Computed values

Crystal & Symmetry & System & Theory & Remark & Result \\
\hline
SrCu & R$\bar{3}$m, no. 166 & - & r2SCAN+rVV10 & - & Cu–Cu nearest-neighbor distance 2.47 Å; d$_{NN}$(Sr–Cu) 3.17 Å \\
Si$_2$ON$_2$ & Cmc2$_1$, no. 36 & point defect Mn$_{\mathrm{Si}}$ & HSE06 & further charges may be stable & ZPL (h⁺ capture at q = -2) 3.78 eV; d$_{FC}$ (hole capture, initial charge state -2) 1.04 eV; mean energy of the phonons coupled to hole capture by a centre of charge -2 94 meV; lower-bound estimate of the Huang–Rhys parameter S for hole trapping in charge state -2 11.1; classical hole capture barrier (q = -2) 1.81 eV; vertical emission energy for radiative hole capture by the -2 state 2.74 eV \\